LDA gives Sc-doped tetragonal (P42/nmc) ZrO2 with Sc on 6.25% of cation sites and compensating vacancies on 1.56% of O sites (in-plane lattice fixed to the polar phase's (001) plane at -1% biaxial strain, most stable orientation of this phase, one Zr30Sc2O63 special quasirandom structure) (remark: not checked against measurements) a mean optical permittivity of 5.53.
HSE06 on r2SCAN geometries predicts that an H atom (neighbours Zn at 1.68 Å (which has 3 O), Zn at 1.70 Å (3 O); nearest O at 2.22 and 2.37 Å; H at 2.27 Å) at an O vacancy holding two H (charge +1; as two H on metals; the missing O was bonded to 1 In and 3 Zn; nearest metals Zn at 1.8 Å, Zn at 1.9 Å, Zn at 2.1 Å, In at 2.6 Å and Ga at 3.2 Å) in amorphous In-Ga-Zn oxide (In:Ga:Zn = 1:1:4) (remark: a learned potential made the glass; this form is never the stable one in HSE06) has an isotropic ¹H hyperfine coupling of 645 MHz, a principal ¹H hyperfine value (smallest in size) of 643 MHz, a principal ¹H hyperfine value (middle in size) of 646 MHz and a principal ¹H hyperfine value (largest in size) of 647 MHz.
optB88-vdW//rev-vdW-DF2 predicts that the dissociation of adsorbed RuHOF3 into adsorbed RuOF3 and H on Ru(0001) (remark: the same calculation in rev-vdW-DF2 missed its lab check; further bonds break past the saddle) has an activation barrier from the adsorbed reactant of 0.45 eV.
rev-vdW-DF2//r2SCAN+rVV10 predicts that the reaction O-H* + Ru(EtCp)2 → O-Ru(EtCp)* + EtCpH (Ru(EtCp)2 = bis(ethylcyclopentadienyl)ruthenium) at a full inhibitor layer of butylphosphonic acid (bound by BuPO3H2 + OH* → PC4H10O3* + H2O; 3.3 per nm²), less one molecule per cell, on amorphous HfO2 surface bearing 6.7 OH groups per nm² (supercell area of 1.19 nm²) (remark: not checked against measurements; one patch of a glass that a learned potential made) has a reaction energy (from the separated reactants to the adsorbed products) of 0.72 eV and a reaction energy (from the separated reactants to the separated products) of 1.30 eV.
LAK with a full core hole on r2SCAN geometries predicts that an O atom (of a hydroxyl; neighbours Zn at 2.14 Å (which has 5 O), In at 2.18 Å (6 O), In at 2.37 Å (6 O); H at 0.967 Å; 0.97 Å from the defect) at interstitial H (charge +1; as a hydroxyl; nearest metals Zn at 2.5 Å, Zn at 2.6 Å, In at 2.7 Å, In at 2.8 Å and Ga at 2.9 Å) in amorphous phase of In-Ga-Zn-O with 1:1:2 cation stoichiometry (broadening width 1 eV, energies corrected to reproduce the experimental peak in ZnO) (remark: such values missed their lab check; a learned potential made the glass; includes a lasting rearrangement of the glass) has an onset of the O K-edge absorption (where the cross-section reaches 0.25 Mb) of 533.03 eV, a centroid of the O K-edge absorption (over 528 to 548 eV) of 539.08 eV, a peak energy of the O K-edge absorption (1st of 3 peaks) of 534.9 eV, a peak energy of the O K-edge absorption (2nd of 3 peaks) of 538.9 eV and a peak energy of the O K-edge absorption (3rd of 3 peaks) of 546.6 eV.
ωB97M-V gives the gas-phase reaction RhCl(PF3)2 + H2 → RhH(PF3)2 + HCl (remark: not checked against measurements; the saddle lies below the separated products; oxidative addition wasn't searched) an activation enthalpy at 298 K (one step, from separated reactants) of 13.3 kJ/mol, a Gibbs energy of activation at 298 K and 1 bar (one step, from separated reactants) of 51 kJ/mol, a Gibbs energy of activation at 500 K and 1 bar (one step, from separated reactants) of 78 kJ/mol, a Gibbs energy of activation at 700 K and 1 bar (one step, from separated reactants) of 105 kJ/mol and an activation entropy at 298 K and 1 bar (one step, from separated reactants) of -127 J/(mol K).
LAK ΔSCF on r2SCAN geometries predicts that an O atom (neighbours Zn at 1.84 Å (which has 4 O), Ga at 1.92 Å (4 O), In at 2.08 Å (5 O); 3.6 Å from the defect) at interstitial H (charge -1; as H on metal; nearest metals Ga at 1.7 Å, In at 2.0 Å, In at 2.4 Å, In at 3.2 Å and Ga at 3.4 Å) in amorphous InGaZnO4 of low density (4.75 g/cm³) (remark: not checked against measurements; a learned potential made the glass; usually not the lowest form at this charge; without the cell's charged background, about 0.2 eV higher per unit of positive charge) has a core-level O 1s binding-energy shift (relative to its element's mean in the defect-free film) of -0.49 eV.
LDA predicts that Ca-doped tetragonal (P42/nmc) Hf0.5Zr0.5O2 with Ca on 3.12% of cation sites and compensating vacancies on 1.56% of O sites (in-plane lattice fixed to the polar phase's (111) plane at -1% biaxial strain, most stable orientation of this phase, one Zr16Hf15CaO63 special quasirandom structure) (remark: not checked against measurements; the tetragonal cell is distorted, and is tetragonal only on average) has a shortest edge of the pseudocubic cell of 5.047 Å, a middle edge of the pseudocubic cell of 5.059 Å and a longest edge of the pseudocubic cell of 5.090 Å.